AlAs:Te (F-43m, [Te] = 1.4×10²¹ cm⁻³, 6.25% of the As sublattice), periodic dopants in charge state q = 0, undoped lattice parameters from r2SCAN, w/o SOC
functional: r²SCAN
remark: not checked against measurements
zone-folding-corrected Fermi velocity ratio vF(doped)/vF(undoped band): 1.01
unfolded spectral weight at the Fermi wave vector kF: 97 %
Te-derived fraction of the band at the Fermi level EF: 4.8 %
replaced-atom character of the undoped band at the Fermi surface: 2.2 %

hydroxylated monoclinic-phase ZrO2 (001), bridging OH site density 7.5 per nm², reaction O-H* + Hf(NMe2)4 → O-Hf(NMe2)3* + HNMe2 (first ligand exchange), 1.07 nm² slab cell
functional: r²SCAN+rVV10
remark: this method missed its lab check on barriers; no saddle was found; the barrier from the intact adsorbed state is unknown; the path ends above the lowest product, and the step's own rise may be far lower
ΔE‡_overall, largest rise from any state to a subsequent one, desorption step included: 0.59 eV

InGaZnO4 in P2/m, interstitial O next to interstitial O, with its cations ordered, net spin 1 μB at charge +1 and 0 μB at charge 0
functional: r²SCAN + one-dimensional multiphonon theory with HSE06 coupling
remark: one charge is never the lowest (negative U); the pair isn't bound at some charges; one vibration describes it poorly; one charge would lose its carrier to a band; from an extrapolated curve; such values missed their lab check badly, and real capture can be far faster
direct nonradiative multiphonon hole capture cross section at T = 300 K, initial charge state 0: 3e-19 cm²

SiHCl3(ads) → SiCl3(ads) + H(ads) on iPr-dad-precovered (0.6 nm⁻²) Co/Si-terminated CoSi(100), 1.56 nm² cell, iPr-dad: 1,4-diisopropyl-1,4-diazabutadiene
functional: rev-vdW-DF2
remark: this method missed its lab check on clean surfaces' barriers; the clean surface's value is doubtful; the clean surface's cell may differ in width
ETS(covered) − ETS(clean), both relative to the gas phase: -0.37 eV

alpha-Al2O3, nearest-neighbor H_{i}–Zr_{Al} pair, charge -2, spin 1, about C3 symmetry, nucleus: Al with 6 O at 1.84 to 1.98 Å, 4.77 Å from the atom with the most spin, mean of 3 alike
functional: DD-PBE0 on HSE06 geometries
site spin magnetisation (Voronoi-cell integration): 0.002 electrons

gas-phase protolysis TaH2Cp2(OH) + H2O → TaHCp2(OH)2 + H2
functional: ωB97X-D3(BJ)
d(Ta-H) for the reacting bond of reactant 1: 1.77 Å
Mayer bond index for the Ta-H bond that reacts in the first reactant: 0.95
Hirshfeld charge of Ta in the first reactant: 0.41 e
R_H–O (reacting bond in reactant 2): 0.96 Å
BO_Mayer(H–O) of the reacting bond in reactant 2: 1.00

pristine rhodium (111) substrate, C atom (in C3NiO3; bonded to O and Ni, and to Rh of the surface; one of 2 alike) of the adsorbed product of the step Ni(CO)4 → Ni(CO)3* + CO*, adsorbed at an areal density of 1.01/nm²
functional: RPBE ΔSCF on r²SCAN+rVV10 geometries
remark: not checked against measurements; the product may have lower forms
C 1s BE shift (adsorbate-free surface WF added, ref. C bound to O and Ni in Ni(CO)4 gas): -3.10 eV

bixbyite In2O3 in Ia-3, no. 206, Ni diffusing interstitially, path: the lowest for long-range travel, charge +2
functional: r²SCAN
remark: not checked against measurements
migration barrier: 1.23 eV
pressure derivative of the migration barrier, dE_m/dP: 6.8 Å³